Simulation summary

a-InZnO (In:Zn = 1:3), O atom (bonded to 4 Zn; 3.21 Å from the defect) at interstitial H (charge +1; as a hydroxyl; nearest metals Zn at 2.1 Å, Zn at 2.4 Å, In at 2.6 Å, In at 2.7 Å and Zn at 2.7 Å) / r²SCAN (remark: not checked against measurements; a learned potential made the glass; includes a lasting rearrangement of the glass; without the cell's charged background, about 0.2 eV higher per unit of positive charge; with the core hole its sign may differ) / initial-state ΔBE(O 1s) vs. the O mean in the defect-free film: 0.15 eV / initial-state O 1s core-level shift (CLS) from the same atom's binding energy in the pristine structure: 0.37 eV
gas-phase ion-pair formation e⁻ + GeMe2I → GeMeI⁺ + CH3⁻ + e⁻ / B2GP-PLYP-D3(BJ)//ωB97X-D3(BJ) (remark: not checked against measurements) / 0 K thermochemical limit for the reaction: 10.14 eV